DFT results

RhAsS (No. 198), (001) facet, 14.4 Å slab by MVS -> electron affinity (EA) 4.79 eV
ZrS₃ (zirconium trisulfide), 2D form by HSE06 -> electron affinity (EA) 4.59 eV
Mo₃S₂Se₃Te (No. 8), 2D form, 2 layers thick by r²SCAN+D3(BJ) (remark: doubtful) -> electron affinity (EA) 3.64 eV
WSTe, neutral W vacancy (12-fold site) in a sheet, 36-atom cell by HSE06 -> electron affinity (EA) 4.55 eV
MgCd₄S₅ (No. 119), (100) facet, 8.2 Å slab by PBEsol+D3(BJ) -> electron affinity (EA) 4.19 eV
LaAgSeTe (No. 166), (11-20) facet, 4.7 Å slab by PBEsol -> electron affinity (EA) 3.28 eV
TiPtSe₄ (No. 12), 2D form, 2 layers thick by rVV10 -> electron affinity (EA) 5.08 eV
Rb₄BeP₂, film with its surfaces parallel to the (11-20) planes, film thickness ~9 Å, plane indexed on the ordered lattice, Cd replacing the outermost Be atoms by r2SCAN -> electron affinity (EA) 2.06 eV
ScCuSSe (C2/m), (100) surface, 18.6 Å film by vdW-DF3-opt1 -> electron affinity (EA) 4.14 eV
CuS₂C₂O₆F₆ (No. 2), 2D form, 2 layers thick by HISS -> electron affinity (EA) 4.21 eV
Cd₃O₂S (No. 9), (010) facet, 5.7 Å slab by HSE06 -> electron affinity (EA) 4.23 eV
LaH2Cl, neutral Cl vacancy in a sheet, 72-atom cell by HSE12s (remark: doubtful) -> electron affinity (EA) 3.56 eV